When the trigonal MgI$_{2}$ (01-11)/rhombohedral RbSmSe$_{2}$ (10-14) interface, fit 4 is calculated with r²SCAN+rVV10 with HSE06 band edges (remark: 4f levels left out), the valence offset (film less substrate) is -0.861 eV and the conduction offset (film less substrate) is 0.766 eV.